Calculated properties

[r²SCAN] S substituting for Ni at the metastable form of the coincidence interface of Si-terminated NiSi2(111) with O-terminated α-quartz SiO2(0001), solute replacing Ni, d = 1.2 Å from the interface plane, solute density 1/0.88 nm⁻², coincidence cell 7:4, twist 19.1°, ε(SiO2) = 2.4%, 2.4% (remark: not checked against measurements; an idealized interface, with no sites tried inside the SiO2; the partner has distorted; the clean interface may be only metastable; the solute relaxes over 1 Å off that site): segregation energy relative to a substitutional site in bulk NiSi2 (negative = favorable segregation) = -3.78 eV
[transition-state theory on ωB97M-V//r2SCAN+rVV10] amorphous Ta2O5 with 4.7 OH per nm², tricarbonyl(trimethylenemethane)ruthenium adsorbed, 1.27 nm² cell, gas at 10 Pa (remark: not checked against measurements; one patch of a glass that a learned potential made; the slab has a lower form): log10 of the fractional coverage of physisorbed or chemisorbed intact molecules in equilibrium with the gas at 250 °C, not counting reactions = -4.4
[LAK on r2SCAN geometries] InGaZnO4 in the amorphous state, O atom (bonded to 1 In, 1 Ga and 1 Zn; 3.79 Å from the defect) at an O vacancy (charge 0; the missing O was bonded to 2 In and 1 Ga; nearest metals Ga at 1.7 Å, In at 1.9 Å, In at 2.7 Å, In at 3.5 Å and In at 3.6 Å) (remark: such values missed their lab check; a learned potential made the glass): C_Q (e²qQ/h) of ¹⁷O = 4.36 MHz
[r²SCAN] nickel monoaluminide (space group Pm-3m), freestanding 1.82-nm-thick (110)-oriented thin film, 9 monolayers, 300 K, transport along [001] (remark: not checked against measurements): conductance per unit width in the ballistic limit = 22.9 G₀/nm, ballistic conductance per unit area = 0.976 ×10¹⁵ S/m², ballistic G/A as a fraction of the bulk value = 0.988, CRTA conductivity divided by the bulk value at identical τ = 0.828
[rev-vdW-DF2] RuOF* → RuO* + F* on Ru(0001): dTS(Ru-F), breaking bond = 3.05 Å, abs(ν_imag) at the TS, rigid slab = 125 cm^-1, total net Bader charge of the adsorbed species in the TS geometry = -0.96 e, ZPE difference between transition state and initial state = -0.02 eV
[RPBE//r2SCAN+rVV10] LaF3(0001), reaction La* + 3 F* + iPrOH(g) → La vacancy + LaF2(OiPr)(g) + HF(g) at a top La atom (originally bonded to 9 F), 1.33 nm² cell (remark: r2SCAN+rVV10 missed its lab check on which materials etch): overall energy of reaction per atom etched = 3.72 eV
[transition-state theory on HSE06-D3(BJ)//r2SCAN+rVV10] amorphous Si3N4 surface with 4.3 NH2 nm⁻² and 4.3 NH nm⁻², reaction CH3O3S* + H* → MeSO3H at a full inhibitor layer of methanesulfonic acid (bound by MeSO3H + NH2* → CH3SO3* + NH3; 3.4 per nm²), 1.16 nm² of surface per supercell (remark: r2SCAN+rVV10 missed its lab check on layers' densities and losses; its edge-sharing tetrahedra may be unusually reactive; one patch of a glass that a learned potential made; the slab has a lower form): kB T² d ln k_des/dT for the gaseous product at 250 °C = 1.14 eV, log10[k_des(product) (s⁻¹)] at 250 °C = 6.3
[PBEsol ΔSCF on r2SCAN+rVV10 geometries] non-crystalline Al2O3 carrying 7.2 fluorine atoms per nm² of surface, surface F atom (bonded to Al; 0.3 Å above the adsorbate-free surface's top heavy atom) beside intact adsorbed EtSH, coverage 0.90 × 10¹⁴ cm⁻² (remark: its lab check passed, but had no case like this; one small patch, and a learned potential made the glass; the surface is metastable, as it has a lower form; a bond of the surface opens): F 1s core-electron binding energy (CEBE) from the adsorbate-free substrate's vacuum level on a scale anchored to one measured line = 691.28 eV
[harmonic transition-state theory on optB88-vdW//rev-vdW-DF2] the reaction MoF5* + Si* → MoF4* + SiF* on Si-terminated tetragonal MoSi2(112) (remark: the same calculation in rev-vdW-DF2 missed its lab check on barriers; further bonds break past the saddle): log10 of the forward rate constant in s⁻¹ at 200 °C, per site at unit coverages = 7.3, log10 of the forward rate constant in s⁻¹ at 300 °C, per site at unit coverages = 8.3, log10 of the forward rate constant in s⁻¹ at 400 °C, per site at unit coverages = 9.1
[detailed balance with unit sticking on rev-vdW-DF2] adsorbed CH3C(CH2)OH on Al/Rh-terminated RhAl(110) (remark: this method missed its lab check on binding energies): log10 of the thermal desorption rate constant k_des in s⁻¹ at 200 °C = 6.6, log10 of the thermal desorption rate constant k_des in s⁻¹ at 300 °C = 8.5, log10 of the thermal desorption rate constant k_des in s⁻¹ at 400 °C = 9.9
[r2SCAN+rVV10] bare Cu(111) slab, reaction CoCp2 → C10H9Co* + H* (by C-H scission; CoCp2 = bis(cyclopentadienyl)cobalt) at a full inhibitor layer of acetic acid (bound by AcOH → C2H3O2* + ½ H2; 6.7 per nm²), less one molecule per cell,, 1.48 nm² of surface per supercell (remark: not checked against measurements; the inhibitors move aside, over an unknown barrier): transition-state energy referenced to the reactants at infinite separation = 1.12 eV, Ea from the adsorbed state = 1.93 eV, ΔETS = ETS(with inhibitor) − ETS(without inhibitor), best site on each surface = 1.25 eV, reaction energy to the adsorbed products, relative to the separated reactants = 0.51 eV
[RPBE//rev-vdW-DF2] adsorbed CH3O on the (111) surface of iridium, slab area 1.03 × 10⁻¹⁴ cm² per cell: mean formation energy per adsorbate at 1.0 per nm², referenced to CH4(g), H2O(g) and H2(g) = 1.99 eV, mean formation energy per adsorbate at 2.9 per nm², referenced to CH4(g), H2O(g) and H2(g) = 1.93 eV, mean formation energy per adsorbate at 4.8 per nm², referenced to CH4(g), H2O(g) and H2(g) = 1.97 eV, mean formation energy per adsorbate at 5.8 per nm², referenced to CH4(g), H2O(g) and H2(g) = 1.99 eV, mean formation energy per adsorbate at 6.8 per nm², referenced to CH4(g), H2O(g) and H2(g) = 2.01 eV, mean formation energy per adsorbate at 7.8 per nm², referenced to CH4(g), H2O(g) and H2(g) = 2.11 eV